At the r2SCAN level, Sr2Ag3Sn5 (Ibam) shows a NN Ag–Sn separation of 2.70 Å and a NN Sr–Sn separation of 3.44 Å.
At the r2SCAN level, ScNpO₄(OH)₂ (P1̄) shows a NN O–H separation of 0.97 Å, a NN Np–O separation of 1.90 Å and a NN Sc–O separation of 2.08 Å.
According to r2SCAN+rVV10, Rb₂YUTe₄ (P2/m) has a NN Y–Te separation of 3.11 Å, a NN U–Te separation of 3.18 Å and a NN Rb–Te separation of 3.60 Å.
At the r2SCAN+rVV10 level, KInPaCl6 (P-31c) shows a NN Pa–Cl separation of 2.65 Å, a NN K–Cl separation of 3.11 Å and a NN In–Cl separation of 3.14 Å.
According to r2SCAN, Hf₃Co₇Ni₂ (R3̄m) has a shortest Co–Co distance of 2.35 Å, a NN Co–Ni separation of 2.42 Å, a NN Hf–Co separation of 2.72 Å and a NN Hf–Ni separation of 2.72 Å.
At the r2SCAN level, MnAuGa (Immm) shows a NN Au–Ga separation of 2.53 Å and a shortest Mn–Mn distance of 2.85 Å.
At the r2SCAN+U level, Na₂Co(CO₃)(SO₄) (P2₁) shows a NN C–O separation of 1.25 Å, a NN S–O separation of 1.47 Å, a NN Co–O separation of 2.04 Å and a NN Na–O separation of 2.23 Å.
According to r2SCAN, SrPd₆Si₄ (P6̄m2) has a NN Pd–Si separation of 2.44 Å and a NN Sr–Pd separation of 3.17 Å.
At the r2SCAN+rVV10 level, Sc2SeI2 (R-3m) shows a NN Sc–Se separation of 2.68 Å and a NN Sc–I separation of 2.98 Å.
According to r2SCAN+rVV10, K₃Cu₂Br₇ (I4/mmm) has a NN Cu–Br separation of 2.51 Å and a NN K–Br separation of 3.24 Å.
At the r2SCAN+rVV10 level, C6H18HgMnN4Sb2Se5 (P-1) shows a NN Hg–Se separation of 2.61 Å.
According to r2SCAN, V₇Ir₆ (R3̄m) has a shortest V–V distance of 2.14 Å and a NN V–Ir separation of 2.48 Å.
At the r2SCAN level, Zr₅B₂Te (I4/mcm) shows a shortest B–B distance of 2.05 Å, a NN Zr–B separation of 2.52 Å and a NN Zr–Te separation of 2.94 Å.
At the r2SCAN+rVV10 level, Cs₃Tm₂BiSe₆ (C2/m) shows a NN Tm–Se separation of 2.85 Å, a NN Bi–Se separation of 2.95 Å and a NN Cs–Se separation of 3.51 Å.
According to r2SCAN+rVV10, NaTl2GaBr4 (P2/m) has a NN Na–Br separation of 3.00 Å, a NN Ga–Br separation of 3.09 Å and a NN Tl–Br separation of 3.25 Å.
At the r2SCAN level, RaUSi₂O₈ (Cmcm) shows a NN Si–O separation of 1.60 Å, a NN U–O separation of 1.81 Å and a NN Ra–O separation of 2.97 Å.
According to r2SCAN, ScHf₅Co₆ (Immm) has a NN Hf–Co separation of 2.72 Å and a NN Sc–Co separation of 2.76 Å.
At the r2SCAN level, Mg₅Cu₃ (P4/mmm) shows a NN Mg–Cu separation of 2.70 Å.
According to r2SCAN, Hf₄InC₂Bi (P6̄m2) has a NN Hf–C separation of 2.28 Å, a NN Hf–Bi separation of 3.09 Å and a NN Hf–In separation of 3.13 Å.
At the r2SCAN level, Ca₂PtSnO₆ (P2₁/c) shows a NN Pt–O separation of 2.03 Å, a NN Sn–O separation of 2.06 Å and a NN Ca–O separation of 2.30 Å.
According to r2SCAN+rVV10, C15H12ClNO2 (C2) has a NN H–N separation of 1.03 Å, a NN C–H separation of 1.08 Å, a NN C–O separation of 1.24 Å, a shortest C–C distance of 1.39 Å and a NN C–Cl separation of 1.74 Å.
At the r2SCAN level, ZrNi5Pt6 (Cmmm) shows a NN Ni–Pt separation of 2.58 Å, a shortest Ni–Ni distance of 2.64 Å and a NN Zr–Pt separation of 2.72 Å.
At the r2SCAN+rVV10 level, K₄Ce₃DyS₈ (R3̄m) shows a NN Dy–S separation of 2.78 Å, a NN Ce–S separation of 2.86 Å and a NN K–S separation of 3.19 Å.
According to r2SCAN+rVV10, Na₂TlOsBr₈ (P2/m) has a NN Os–Br separation of 2.50 Å, a NN Tl–Br separation of 2.80 Å and a NN Na–Br separation of 2.88 Å.